Computed values

Compound; Case; Theory; Remark; E_B(C 1s) (adsorbate-free surface E_vac = 0, calibrated to one experimental line) [eV]
(101)-oriented α-cristobalite SiO2 with a single-silanol surface concentration of 4.9 × 10¹⁴ cm⁻²; "C atom (in C4H13N2OSi; bonded to 3 H and N; one of 4 alike) of the adsorbed product of the step O-SiH(NMe2)2* + H2O2 → O-Si(NMe2)2(OH)* + H2O (earlier: SiH(NMe2)3 binds at O-H and loses NMe2 as HNMe2), adsorbate coverage of 0.61 per nm²"; HSE06 ΔSCF on r2SCAN+rVV10 geometries; "its lab check passed, but had no case like this; the product may have lower forms"; 291.37